DFT results

initially bare diamond(100), with symmetric dimers (2×1), after adsorbing 4.0 Cl per nm², removal of one surface atom as CCl2(g), 1.01 nm² cell
functional: rev-vdW-DF2//r2SCAN+rVV10
remark: not checked against measurements; an upper bound; r2SCAN+rVV10's magnetism here may be an artefact
removal energy (at the easiest site found, with any ligands taken from the surface): 9.05 eV

clean (110) facet of RuAl, ordered monolayer of the thiol C6HF5S (R-SH → RS* + ½ H2, R = pentafluorophenyl), Γ = 3.19 molecules nm⁻², 2/cell
functional: r2SCAN+rVV10 on rev-vdW-DF2 geometries
remark: this kind of calculation missed its lab check; r2SCAN+rVV10's magnetism here may be an artefact; such changes were mostly too negative
change in work function on coating: 0.21 eV

interstitial molecular O$_2$ in amorphous gallium zinc oxide (Ga:Zn = 1:2)
functional: HISS
remark: a learned potential made the glass; not checked against measurements; it may sooner change its charge at most sites; a lower hop is often missed; one hop doesn't show how mobile it is; the sites that gave a value needn't be typical
standard deviation over sites beside voids of the lowest single-hop barrier (charge 0, O2 moves to another place): 0.80 eV

adsorbed Cr monomer on the p(2×2) buckled-dimer phase of clean Si(100)
functional: r2SCAN+rVV10
remark: the adatom is metastable, as it's lower once it enters or rearranges the surface
distance to the nearest Si atom (at its lowest site): 2.50 Å
height above the clean surface's outermost atom (at its lowest site): 0.89 Å
Bader charge (at its lowest site): 0.69 e
magnitude of its Hirshfeld spin moment (at its lowest site): 4.09 μB

clean (001)-oriented C54 TiSi$_2$ surface, surface Ti atom (bonded to 8 Si, and to Cl of the adsorbate; 0.1 Å above the adsorbate-free surface's top heavy atom; one of 2 alike) beside reacted SnCl4 (split into Cl2Sn (on Si and Ti) and 2 × Cl (on Ti)), surface coverage 0.64 nm⁻²
functional: r2SCAN+rVV10
remark: the thin slab distorts; the surface is metastable, as it has a lower form; other products may be lower
shortest bond length Ti-Si: 2.62 Å
longest bond length Ti-Si: 2.86 Å
bond length Ti-Cl (to the adsorbate): 2.26 Å

H in place of one Al atom in the top plane of the Al/Rh-terminated RhAl(110) surface, H sits at the side of the vacancy, whose formation is included
functional: r2SCAN+rVV10 on rescaled rev-vdW-DF2 geometries
remark: the same calculation in rev-vdW-DF2 missed its lab check on pure metals
substitution energy (H taken from gaseous ½ H2, Al returned to solid Al): 2.55 eV
segregation energy (from the like site 4.3 Å deep, negative if this site is favored): -0.44 eV

amorphous oxide of In and Ga in the atomic ratio 2:1, O atom (bonded to 3 In and 1 Ga at 2.11 to 2.32 Å), non-defective cell, melt-quench realization 7
functional: LAK on r2SCAN geometries
remark: such values missed their lab check; a learned potential made the glass
quadrupole coupling C_Q of ¹⁷O: -2.36 MHz

transition state 2 for Nb-N bond breaking by aqueous HF in the oxidized Nb-nitride surface model cluster NbO(OH)2-NHNbO(OH)2, 3 further explicit waters, etchant at 1 mol/L, a path on which the metal first binds the new group; at this point: H transfer
functional: ωB97M-V/SMD//B3LYP-D4
Nb-N Wiberg bond order (bond to the leaving group): 0.36
intrinsic atomic orbital charge on the central Nb: 1.80 e
intrinsic atomic orbital charge on the leaving N: -0.95 e

reaction Rh(EtCp)(chd)* → Rh(cyclo[C(CHCH3)CHCHCHCH])(chd)* + H* on Rh(111) precovered with 1.3 (EtCp) per nm², 1.57 nm² cell, chd: 1,3-cyclohexadiene
functional: harmonic transition-state theory on rev-vdW-DF2
remark: this method missed its lab check on clean surfaces' barriers; any barrier to entering the layer is left out; may be too fast, as any rise to the separated fragments isn't counted
log10 of the reaction probability per collision from the gas (300 °C, if the layer doesn't block it): 0.0

hydroxylated wurtzite ZnO(0001), with 5.6 bridging OH per nm², Al atom (bonded to 3 Cl, and to 2 O of the surface) of intact adsorbed AlCl3, coverage 0.92 per nm²
functional: r2SCAN on r2SCAN+rVV10 geometries
remark: the slab has an unscreened polarization field; partly dissociated, with a bond stretched by over 18%; at best metastable, as a reacted form is lower; a bond of the surface opens
Bader charge of Al (ground state): 2.44 e
Bader charge of Al (with the core hole, counting its charge): 2.70 e
adsorbate's gain of Bader electrons with the core hole (which overstates the charge transfer): 0.32

bare Ru(0001) surface, band of the antisymmetric deformation of CH3 bonded to Ru and Si (the lower in wavenumber of 2 such; 2 modes per cell) at the reacting site before the step SiMe3* → SiMe2* + Me* (earlier: SiMe3(NMe2) dissociates at its bond to NMe2), in-plane cell area of 1.0 nm²
functional: rev-vdW-DF2
remark: not checked against measurements
infrared intensity (per cell, field normal to the surface): 0.7 km/mol

the gas-phase reaction ZrCl3(OSiH3) → ZrCl2(OSiH3) + Cl
functional: a collision-limit estimate on r2SCAN-D4//PBE0-D3(BJ)
remark: not checked against measurements
log10 of an upper bound on the high-pressure rate constant in s⁻¹ (200 °C): -36.4
log10 of an upper bound on the high-pressure rate constant in s⁻¹ (300 °C): -27.0
log10 of an upper bound on the high-pressure rate constant in s⁻¹ (400 °C): -20.4